First-principles data

When ordered Ga₀.₇₅Al₀.₂₅ (space group P4/mmm, tetragonal) is calculated with GGA-PBEsol (remark: doubtful), the average band velocity magnitude at E_F is 12.20 10⁵ m/s.

When intermetallic TaAl (space group P4/mmm, tetragonal) (at the lattice parameters of VAl) is calculated with GGA-PBE (remark: doubtful), the average band velocity magnitude at E_F is 5.868 10⁵ m/s.

We ran r²SCAN on InGaNAs (space group P3m1) (remark: doubtful) and found that its average band velocity magnitude at E_F is 3.447 10⁵ m/s.

When thallium monoselenide (space group P6₃/mmc, hexagonal) (starting from the NiAs-type structure) is calculated with GGA-PBE (remark: doubtful), the average band velocity magnitude at E_F is 6.831 10⁵ m/s.